## Pa2CuSi3 in P-6m2
r2SCAN meta-GGA results
enthalpy of formation: -0.5 eV/atom

## ThOTe in P4/nmm
DFT (PBEsol) results
density: 9.89 g/cm3
N(EF): 0.01 per eV per atom
lab value: density = 9.72 g/cm³ (PbFCl type, X-ray density, X-ray diffraction)

## NaSbTe2 in R-3m
r2SCAN+rVV10 results
density: 5.36 g/cm3
signed distance to the hull of all other phases (positive above): -30 meV per atom
cohesive energy: 2.77 eV/atom
lab value: NaSbTe2 (cubic, Fm-3m): density = 5.24 g/cm³ (X-ray density, metastable, quenched)

## K2O in P-62m
r2SCAN meta-GGA results
total magnetic moment per atom: 0.0 μB/atom

## RbRuAs in P4/nmm
r2SCAN+rVV10 results
total magnetic moment per atom: 0.0 μB/atom

## CsRuIrAs2 in P42/mmc
r2SCAN meta-GGA results
atomic volume: 24 Å^3/atom

## SrZn2Sn2 in I4/mmm
DFT (PBEsol) results
enthalpy of formation: -0.4 eV/atom

## Li2SnF6 in P-31m
HSE06 hybrid DFT results
enthalpy of formation: -2.9 eV/atom